When cubic Fe1 Ge1 Mn1 Nb1 (space group F-43m) is calculated with r²SCAN, the density of states at the Fermi level is 0.38 per eV per atom.
We ran r²SCAN on orthorhombic Bi1 P1 Pd3 (space group Imma) and found that its density of states at the Fermi level is 0.35 per eV per atom.